Simulation summary

Calculations on the band of the Si-O stretch of OH bonded to Si (mixed with the antisymmetric Si-O stretch of O bonded to two Si; the lower in wavenumber of 2 such; one mode per cell) at the reacting site after the step O-H* + O-Si(nPr)Cl2* → (O)2Si(nPr)Cl* + HCl (earlier: Si(nPr)Cl3 binds at O-H and loses Cl as HCl) on a-SiO$_{2}$ surface at a coverage of 4.1 OH/nm² (1.5 nm² cell) with r2SCAN+rVV10 (remark: not checked against measurements; one small patch, and a learned potential made the glass; the product may have lower forms) yield an infrared intensity (per cell, field normal to the surface) of 110 km/mol. With r2SCAN+rVV10, we obtain for the band of the bend of OH bonded to two Hf (the 3rd highest in wavenumber of 4 such; 3 modes per cell) at the reacting site after the step O-H* + MoO2Cl2 → O-MoO2Cl* + HCl on hydroxylated m-HfO$_{2}$(001) (7.6 μ-OH per nm²) (1.1 nm² cell) (remark: not checked against measurements; the product may have lower forms) an infrared intensity (per cell, field normal to the surface) of 22 km/mol. With GGA-PBEsol, we obtain for the band of the symmetric N-C stretch of CH2 bonded to C and N (mixed with the C-C stretch of CH3 bonded to C; rock of CH3 bonded to C; the higher in wavenumber of 2 such; one mode per cell) at the reacting site before the step O-H* + O-SiH2(NEt2)* → (O)2SiH2* + HNEt2 (earlier: SiH2(NEt2)2 binds at O-H and loses NEt2 as HNEt2) on a-InGaZnO$_{4}$ surface at a coverage of 6.9 OH/nm² (1.2 nm² cell) (remark: not checked against measurements; one small patch, and a learned potential made the glass; rough, from few k-points) an infrared intensity (per cell, summed over both in-plane directions) of 32 km/mol. With rev-vdW-DF2, we obtain for the band of the antisymmetric C-H stretch of CH3 bonded to In (4 modes per cell) at the reacting site after the step InMe3 → InMe2* + Me* on Ru(0001) with 0.25 ML of O in hcp hollows, (2×2) (1.0 nm² cell) (remark: not checked against measurements; the product may have lower forms) an infrared intensity (per cell, field normal to the surface) of 4.6 km/mol. Calculations on the band of the rock of CH3 bonded to C (mixed with the C-C stretch of CH3 bonded to C; the 3rd highest in wavenumber of 3 such; 2 modes per cell) at the reacting site after the step AlMe2(OiPr) → AlMe(OiPr)* + Me* on clean Mo(110) surface (1.1 nm² cell) with GGA-PBEsol (remark: not checked against measurements; the product may have lower forms) yield an infrared intensity (per cell, field normal to the surface) of 1.1 km/mol. Calculations on the band of the bend of SiH bonded to three Si (4 modes per cell) at the reacting site after the step SiHCl3(g) → SiHCl2* + Cl* (at two neighbouring top atoms (bare Si and bare Si)) on otherwise H-covered Si(111) (1.2 nm² cell) with r2SCAN+rVV10 (remark: not checked against measurements; the product may have lower forms) yield an infrared intensity (per cell, field normal to the surface) of 0.0 km/mol. With r2SCAN+rVV10, we obtain for the band of the scissor of NH2 bonded to Si (2 modes per cell) at the reacting site after the step N-H* + Si(nPr)(OMe)3 → N-Si(nPr)(OMe)2* + MeOH on β-Si3N4(0001) with 6.0 NH2 and 6.0 NH per nm² (1.5 nm² cell) (remark: not checked against measurements; the product may have lower forms) an infrared intensity (per cell, field normal to the surface) of 29 km/mol.